Computed values

crystal & space group & case & method & mean outward relaxation of the nearest neighbours around the defect [Å] & largest displacement of a host atom [Å] \\
\hline
RuTaSi & Pnma, orthorhombic & point defect V$_{\mathrm{Ta}}$[0], 24-atom host supercell & r²SCAN & -0.035 & 0.212 \\
AuPd$_3$YB & P$\bar{3}$1m, trigonal & point defect Pd$_{\mathrm{Y}}$[0] (18-fold site), 36-atom host supercell & r²SCAN & -0.011 & 0.658 \\